DFT results

| Formula | Case | Theory | Remark | Result |
|---|---|---|---|---|
| polar o-phase (Pca21) HfO2 (001) film with 2 layers of metal ions and vacuum on both sides | polar axis c, with 2 × (O replaced by 2 F) on each face per 26 Å² cell, faces named by its polarization as cut | HSE06 on r2SCAN+rVV10 geometries | not checked against measurements; the film left that phase as it relaxed, and what it became depends on the search; the k-mesh can miss a band edge | ionisation energy of the positively polarised face 8.65 eV; IE of the P⁻ face 8.65 eV; depth of the conduction band minimum below the vacuum level of the positive polar face 2.14 eV; electron affinity (negative polarization face) 2.13 eV; computed band gap (counting any surface states) 6.5 eV |
| substrate-free ZrO2 film 8 cation layers thick, cut parallel to the (110) plane of the monoclinic P21/c crystal | with 2 × (O replaced by 2 F) on each face per 39 Å² cell | one-shot HSE06 on r2SCAN+rVV10 orbitals and geometries | not checked against measurements; the k-mesh can miss a band edge | IP (average of both sides) 10.43 eV; electron affinity averaged over both surfaces 4.89 eV; computed band gap (counting any surface states) 5.5 eV |
| substrate-free Hf0.5Zr0.5O2 film 6 cation layers thick, cut parallel to the (-111) plane of the monoclinic P21/c crystal | Hf and Zr in alternate planes, 2×1 cell, bare | r2SCAN+rVV10 | not checked against measurements; the k-mesh can miss a band edge | IP (average of both sides) 6.83 eV; electron affinity averaged over both surfaces 2.88 eV; computed band gap (counting any surface states) 3.9 eV |